Within DFT (PBEsol), KCdSbCl6 (P312, no. 149) (-3% biaxial strain parallel to (0001)) is found to have a volume of 30 Å³ per atom.